Calculated properties

LDA run on beta-cristobalite SiO2 in I-42d, +2.4% biaxial strain in (100), no Poisson relaxation finished: me* = 0.69 m_e; vs measured: SiO2 (amorphous): electron mass 0.5 m_e (film, tunnelling effective mass, thermally grown thin oxide, Fowler-Nordheim tunnelling)